DFT results

Compound & Symmetry & Theory & Formation enthalpy [eV per atom] \\
\hline
α-ThNi$_{2}$P$_{2}$ & - & r2SCAN & -1.12 \\
MnAsSe & Pmn2$_{1}$, No. 31 & r2SCAN & -0.46 \\
Zr$_{3}$InC & Cmcm, No. 63 & r2SCAN & -0.68 \\
BaSr$_{2}$PbS$_{4}$ & Imma, No. 74 & r2SCAN+rVV10 & -2.01 \\
Y$_{2}$Mo$_{4}$Si$_{3}$C$_{3}$ & C2/c, No. 15 & r2SCAN & -0.42 \\
Ca$_{4}$Ga$_{2}$Sn$_{5}$ & P2/m, No. 10 & r2SCAN & -0.56 \\
Ca$_{3}$Zn$_{3}$Al & Cmcm, No. 63 & r2SCAN & -0.30 \\
Rb3CuCl4 & Pmn21 & r2SCAN+rVV10 & -1.79 \\
YAgSiS$_{4}$ & P2$_{1}$/m, No. 11 & r2SCAN & -1.17 \\
Nb4RhPt3 & C2/m & r2SCAN & -0.67 \\
La$_{3}$MgZn$_{2}$ & P4/mmm, No. 123 & r2SCAN & -0.26 \\
GdMgCu & P$\bar{6}$2m, No. 189 & r2SCAN & -0.17 \\
CrMn$_{2}$CoN & P4/mmm, No. 123 & r2SCAN & -0.26 \\
Pu$_{2}$Cl$_{3}$F$_{2}$ & C2/m, No. 12 & r2SCAN+U & -3.05 \\
LaNiCuGa5 & Imm2 & r2SCAN & -0.47 \\
PtSbSe & Pmn2$_{1}$, No. 31 & r2SCAN & -0.45 \\
AuZn$_{4}$ & I4/m, No. 87 & r2SCAN & -0.10 \\
ScGaI$_{4}$ & C2/m, No. 12 & r2SCAN+rVV10 & -1.02 \\
SrIrPdGa2 & P4/nmm & r2SCAN & -0.69 \\
CaPdSb$_{2}$ & Cmcm, No. 63 & r2SCAN+rVV10 & -0.69 \\
C$_{13}$H$_{12}$BrN$_{3}$O$_{4}$ & Cc, No. 9 & r2SCAN+rVV10 & -0.16 \\
PuZrB4 & P6/mmm & r2SCAN & -0.79 \\
ZrZnGa$_{6}$ & Cmmm, No. 65 & r2SCAN & -0.13 \\
TlAgPuS$_{3}$ & Cmcm, No. 63 & r2SCAN & -1.12 \\